{"formula": "electron-impact dissociative attachment of RuF2(CO) gas forming RuF(CO) and F⁻", "xc": "PBE0-D3(BJ)//ωB97X-D3(BJ)", "remark": "not checked against measurements", "minimum energy thermochemically required for the reaction at 0 K [eV]": 0.96}
{"formula": "reaction CI3(g) + e⁻ → CI2⁺(g) + I⁻(g) + e⁻", "xc": "B2GP-PLYP-D3(BJ)//ωB97X-D3(BJ)", "remark": "not checked against measurements", "minimum energy thermochemically required for the reaction at 0 K [eV]": 7.08}
{"formula": "reaction SnF3(OH)(g) + e⁻ → SnF2(OH)⁺(g) + F⁻(g) + e⁻", "xc": "ωB97M-V//ωB97X-D3(BJ)", "remark": "not checked against measurements", "minimum energy thermochemically required for the reaction at 0 K [eV]": 10.66}
{"formula": "gas-phase dissociative ionization e⁻ + HfCp2H → HfCp2⁺ + H + 2 e⁻", "xc": "r2SCAN-D4//ωB97X-D3(BJ)", "remark": "not checked against measurements", "minimum energy thermochemically required for the reaction at 0 K [eV]": 8.66}
{"formula": "the gas-phase dissociative electron attachment e⁻ + WF5(NHtBu) → WF5 + NHtBu⁻", "xc": "PBE0-D3(BJ)//ωB97X-D3(BJ)", "remark": "not checked against measurements", "minimum energy thermochemically required for the reaction at 0 K [eV]": 2.62}
{"formula": "reaction SrH2(g) + e⁻ → SrH⁺(g) + H⁻(g) + e⁻", "xc": "CCSD(T)//ωB97X-D3(BJ)", "remark": "not checked against measurements", "minimum energy thermochemically required for the reaction at 0 K [eV]": 6.94}
{"formula": "gas-phase dissociative electron attachment e⁻ + AlH(OEt) → AlH⁻ + OEt", "xc": "PBE0-D3(BJ)//ωB97X-D3(BJ)", "remark": "not checked against measurements; a structure keeps a stray imaginary mode", "minimum energy thermochemically required for the reaction at 0 K [eV]": 3.03}
{"formula": "reaction AlH2(SiH3)(g) + e⁻ → AlH(SiH3)⁺(g) + H⁻(g) + e⁻", "xc": "r2SCAN-D4//ωB97X-D3(BJ)", "remark": "not checked against measurements", "minimum energy thermochemically required for the reaction at 0 K [eV]": 9.44}
{"formula": "gas-phase EI fragmentation TiF4(C2H4) + e⁻ → [TiF3(C2H4)]⁺ + F + 2e⁻", "xc": "B2GP-PLYP-D3(BJ)//ωB97X-D3(BJ)", "remark": "not checked against measurements", "minimum energy thermochemically required for the reaction at 0 K [eV]": 13.04}
{"formula": "the gas-phase ion-pair formation e⁻ + Ta(vinyl)Cl4 → TaCl4⁻ + C2H3⁺ + e⁻", "xc": "ωB97M-V//ωB97X-D3(BJ)", "remark": "not checked against measurements; far from the other functionals; a ground state's spin is unsure", "minimum energy thermochemically required for the reaction at 0 K [eV]": 9.17}
{"formula": "gas-phase dissociative ionization e⁻ + YCp → Y⁺ + Cp + 2 e⁻", "xc": "r2SCAN-D4//ωB97X-D3(BJ)", "remark": "not checked against measurements; a ground state's spin is unsure", "minimum energy thermochemically required for the reaction at 0 K [eV]": 9.85}
{"formula": "the gas-phase ion-pair formation e⁻ + SnMe3(acac) → SnMe2(acac)⁺ + CH3⁻ + e⁻", "case": "acac: acetylacetonato", "xc": "B2GP-PLYP-D3(BJ)//ωB97X-D3(BJ)", "remark": "not checked against measurements", "minimum energy thermochemically required for the reaction at 0 K [eV]": 7.68}